First-principles data

At the PBE+D3 level, the (100) surface plane of Te₂Se (C2) (14.4 Å thick film) shows a surface energy per unit area of 0.33 J/m^2.
At the revPBE level, the (112̄0) surface plane of Al₂GaP₃ (P3m1) (5.8 Å thick film) (remark: doubtful: it includes the strain energy of another functional's geometry) shows a surface energy per unit area of 0.83 J/m^2.
At the MACE-MPA-0 (machine-learned potential) level, the (11-20) surface of Fe2AsI (P-6m2) (3.7 Å film) shows a surface energy per unit area of 0.27 J/m^2.
According to PW91, the (112̄0) surface plane of wurtzite BeO (P6₃mc) (5.4 Å thick film) (remark: doubtful: it includes the strain energy of another functional's geometry) has a surface energy per unit area of 1.39 J/m^2.
According to rev-vdW-DF2+U, the (100) surface plane of IrTiO₄ (Cmmm) (6.4 Å thick film) (remark: doubtful: it includes the strain energy of another functional's geometry) has a surface energy per unit area of 1.49 J/m^2.
At the PW91 level, the (001) surface plane of tetragonal WSi₂ (11.7 Å thick film) (remark: doubtful: it includes the strain energy of another functional's geometry) shows a surface energy per unit area of 2.43 J/m^2.
At the RPBE level, the (100) surface plane of CuZrSiAs (P4/nmm) (5.5 Å thick film) (remark: doubtful: it includes the strain energy of another functional's geometry) shows a surface energy per unit area of 1.55 J/m^2.
At the r2SCAN meta-GGA level, the (010) surface plane of ordered W₀.₂₅Mo₀.₇₅ (Immm) (8.9 Å thick film) (remark: doubtful: it includes the strain energy of another functional's geometry) shows a surface energy per unit area of 3.12 J/m^2.